When a Mn substitutional on Ru (Mn_{Ru}) in OsRuP4 [#10] (substitution level 1/8) is calculated with rMS-RPBEl, the total spin magnetic moment of the cell is 0.996 μ_B and the largest local spin magnetic moment μ_spin is 1.143 μ_B.

When the neutral Na vacancy (V_{Na}) in a sheet of sodium hexachloropalladate(IV) (supercell size: 36 atoms) is calculated with r2SCAN, the total spin magnetic moment of the cell is 1 μ_B and the largest local spin magnetic moment μ_spin is 0.116 μ_B.

When a Ga substitutional on Zn (Ga_{Zn}) (site 2 of 2) in MgCdZnSe3 [#156] (substitution level 1/6) is calculated with r2SCAN (remark: doubtful: the moment doesn't fit the electron count, so bands are partly filled on this k-mesh), the total spin magnetic moment of the cell is 0.778 μ_B and the largest local spin magnetic moment μ_spin is 0.201 μ_B.

We ran r2SCAN on Co substituting for Ge (site 1 of 2) in GeS2 [Fdd2] (1 in 12) and found that its total spin magnetic moment of the cell is 3 μ_B and its largest local spin magnetic moment μ_spin is 1.997 μ_B.

We ran PBE0 on a Ge substitutional on N (Ge_{N}) in SrNbNO2 [#46] (substitution level 1/6) (remark: doubtful) and found that its total spin magnetic moment of the cell is 0.000 μ_B and its largest local spin magnetic moment μ_spin is 0.000 μ_B.

When a Sc substitutional on Gd (Sc_{Gd}) in M-type gadolinium tantalate (substitution level 1/4) is calculated with r2SCAN, the total spin magnetic moment of the cell is 21 μ_B and the largest local spin magnetic moment μ_spin is 6.751 μ_B.

When a Cd substitutional on Ta (Cd_{Ta}) in zinc tantalate [#136] (substitution level 1/8) is calculated with PBEsol (remark: doubtful: the moment doesn't fit the electron count, so bands are partly filled on this k-mesh), the total spin magnetic moment of the cell is 1.362 μ_B and the largest local spin magnetic moment μ_spin is 0.191 μ_B.

When a Nb substitutional on Ti (Nb_{Ti}) in BaSrTiSe4 [#11] (substitution level 1/4) is calculated with r2SCAN+D3(BJ), the total spin magnetic moment of the cell is 1 μ_B and the largest local spin magnetic moment μ_spin is 0.589 μ_B.

We ran PBEsol on a neutral Cu interstitial defect (Cu_{i}) in ScMnF5 [#15] (supercell size: 28 atoms) and found that its total spin magnetic moment of the cell is 19 μ_B and its largest local spin magnetic moment μ_spin is 4.292 μ_B.

When the neutral Mo vacancy (V_{Mo}) (site 2 of 3) in TiMo3Se4Te4 [#156] (supercell size: 36 atoms) is calculated with r2SCAN+rVV10 (remark: doubtful), the total spin magnetic moment of the cell is 0.346 μ_B and the largest local spin magnetic moment μ_spin is 0.053 μ_B.

When the neutral K vacancy (V_{K}) (site 2 of 2) in K4Ag2SbBi [#38] (supercell size: 32 atoms) is calculated with PBEsol (remark: doubtful), the total spin magnetic moment of the cell is 0.257 μ_B and the largest local spin magnetic moment μ_spin is 0.042 μ_B.

When Cu-site B in orthorhombic CuSiO3 [Pmma, no. 51] (1 of 8 replaced) is calculated with rVV10 (remark: not the ground state), the total spin magnetic moment of the cell is 6 μ_B and the largest local spin magnetic moment μ_spin is 0.647 μ_B.

We ran r2SCAN+rVV10 on a neutral Br vacancy (5-fold site) in Na2SnBr4 [Cmmm] (28-atom cell) and found that its total spin magnetic moment of the cell is 1 μ_B and its largest local spin magnetic moment μ_spin is 0.365 μ_B.

When the neutral P vacancy (V_{P}) (site 2 of 2) in InAl5P2As4 [#156] (supercell size: 48 atoms) is calculated with RS-DDH (remark: doubtful), the total spin magnetic moment of the cell is 0.500 μ_B and the largest local spin magnetic moment μ_spin is 0.038 μ_B.

When a W substitutional on In (W_{In}) in copper indium telluride [#122] (x_W = 25%) is calculated with LDA (remark: doubtful: the moment doesn't fit the electron count, so bands are partly filled on this k-mesh), the total spin magnetic moment of the cell is 0.874 μ_B and the largest local spin magnetic moment μ_spin is 0.622 μ_B.

We ran PBEsol on a Na substitutional on Sr (Na_{Sr}) in Sr2CrTaO6 [#87] (substitution level 1/8) (remark: not the ground state) and found that its total spin magnetic moment of the cell is 11 μ_B and its largest local spin magnetic moment μ_spin is 2.201 μ_B.

We ran r2SCAN on neutral interstitial Lu (Lu_{i}) in Lu3AlO6 [#148] (supercell size: 40 atoms) and found that its total spin magnetic moment of the cell is 1 μ_B and its largest local spin magnetic moment μ_spin is 0.123 μ_B.

When an Ag substitutional on Mo (Ag_{Mo}) in ε-molybdenum trioxide (substitution level 1/8) is calculated with LDA, the total spin magnetic moment of the cell is 3 μ_B and the largest local spin magnetic moment μ_spin is 1.732 μ_B.

When a neutral Nb-on-K antisite (Nb_{K}) in orthorhombic perovskite potassium niobate (supercell size: 30 atoms) is calculated with mTASK (remark: doubtful: the moment doesn't fit the electron count, so bands are partly filled on this k-mesh), the total spin magnetic moment of the cell is 0.815 μ_B and the largest local spin magnetic moment μ_spin is 0.868 μ_B.

When an As substitutional on S (As_{S}) (site 2 of 2) in Sr5S4Se [#12] (substitution level 1/12) is calculated with TASK, the total spin magnetic moment of the cell is 0.975 μ_B and the largest local spin magnetic moment μ_spin is 0.375 μ_B.

We ran PBEsol on a Rh substitutional on Ge (Rh_{Ge}) in quartz-type germanium dioxide (x_Rh = 16.7%) and found that its total spin magnetic moment of the cell is 1 μ_B and its largest local spin magnetic moment μ_spin is 0.501 μ_B.

When a neutral Cr-on-Sc antisite in Sc2IrCrO8 [Cmmm] (24-atom cell) is calculated with HSE06 (remark: doubtful), the total spin magnetic moment of the cell is 3 μ_B and the largest local spin magnetic moment μ_spin is 2.190 μ_B.

We ran PBEsol on Sb substituting for Te (site 4 of 6) in Cd6HgSeTe6 [R3m] (1 in 18) (remark: doubtful) and found that its total spin magnetic moment of the cell is 0.490 μ_B and its largest local spin magnetic moment μ_spin is 0.064 μ_B.

We ran TASK on a Ta substitutional on Cu (Ta_{Cu}) in 2H delafossite copper aluminum oxide (x_Ta = 25%) (remark: doubtful: the moment doesn't fit the electron count, so bands are partly filled on this k-mesh) and found that its total spin magnetic moment of the cell is 0.766 μ_B and its largest local spin magnetic moment μ_spin is 0.472 μ_B.